First-principles data

- Na2TeO4 (disodium tellurate) (Pbam, #55), window: 50 150: DFT-r2SCAN ν of the strongest IR band within 50–150 cm⁻¹ 89 cm^-1, IIR of the most intense line in the range 50–150 cm⁻¹ 9 km/mol per formula unit, total IR intensity per unit volume between 50 and 150 cm⁻¹ 0.12 km/mol per Å³, relative contribution of the most intense infrared peak in the range 50–150 cm⁻¹ to the total intensity of the whole spectrum 0.0 %, highest Γ-point phonon frequency without LO–TO splitting 799 cm^-1